First-principles data

Task: estimate the LAK on r2SCAN geometries result for a Ga atom (bonded to 4 O at 1.79 to 1.86 Å) in amorphous form of InGaZnO₄ (pristine, quenched model 8) (remark: such values missed their lab check; a learned potential made the glass).
Answer: C_Q(⁷¹Ga) -12.2 MHz